| formula | space group | system | theory | result |
|---|---|---|---|---|
| MgCuO2 | #67 | - | mBEEF | density of states N(E) averaged over approximately E_F ± 0.2 eV 0.255 states/eV per atom |
| SnSi3 | Cmcm | -0.75% biaxial strain in the (100) plane | r2SCAN | density of states N(E) averaged over approximately E_F ± 0.2 eV 0.118 states/eV per atom; ⟨σ_∥⟩ (tension positive) -1.048 GPa |